Calculated properties

Within r2SCAN+rVV10, MgZnO2 (Pna21, #33) is found to have an energy of formation of -2.28 eV/atom.
Zr3InC (Pm-3m, #221) was studied in r²SCAN, where its density equals 6.98 g/cm³, its cohesive energy equals 6.06 eV/atom and its states at Fermi level equals 0.453 per eV per atom.
Cr5Te6 (R-3, #148) was studied in r²SCAN, where its net moment equals 1.64 μB/atom.
Within r²SCAN, BaMgSi (P4/nmm, #129) is found to have a net moment of 0.00 μB/atom.
A (211)-oriented surface of Ta2O5 (I-4, #82) was studied in r²SCAN (remark: may be polar), where its surface energy equals 1.30 J/m2.
A neutral Ca vacancy in Ca5Si2Sb (I4/mcm) was studied in r²SCAN, where its change of the net moment by a vacancy equals -1.69 μB.
A (010)-oriented surface of AgScSnSe4 (Imma, #74) was studied in r²SCAN, where its surface energy equals 0.40 J/m2.
A (110)-oriented surface of Hf2ZrN4 (I-42d, #122) was studied in r²SCAN, where its surface energy equals 2.27 J/m2.
VMoN3 (Cmcm, #63) was studied in r²SCAN, where its shear modulus equals 136 GPa and its Young's modulus equals 348 GPa.
Within r²SCAN, a (001)-oriented surface of LaSc2O4 (Cmcm, #63) is found to have a work function of 3.14 eV.
Within r²SCAN, SnB4O7 (P2/c, #13) is found to have a volume of 12.7 Å³/atom.
Within r2SCAN+U, Mn2Ti3SnO12 (Cmmm, #65) is found to have a net moment of 0.00 μB/atom.
Within r²SCAN, a (001)-oriented surface of BaPd4Al2Si2 (P4/mmm, #123) (alternative slab cut) is found to have a surface energy of 1.05 J/m2.
A neutral Te vacancy in MgInAsTe (Pmn21) was studied in r2SCAN+rVV10, where its change of the net moment by a vacancy equals 0.00 μB.
A (111)-oriented surface of Sc2Ir2O7 (Fd-3m, #227) was studied in RPBE, where its adsorption energy of OH by RPBE equals -0.10 eV, its adsorption energy of OOH by RPBE equals 2.89 eV and its adsorption energy of OH less that of OOH by RPBE equals -2.99 eV.
Within r²SCAN, Re3MnIr4 (Pmm2, #25) is found to have an energy of formation of -0.28 eV/atom.